{"compound": "monoclinic (P21/c) ZrO2 with Mn on 9.38% of the cation sites and compensating vacancies on 4.69% of the O sites", "system": "stress-free, one quasi-random Zr29Mn3O61 cell", "method": "r²SCAN+rVV10", "mean Z* of Mn [e]": 2.42, "mean Z* of Zr [e]": 5.22, "mean Z* of O [e]": -2.60}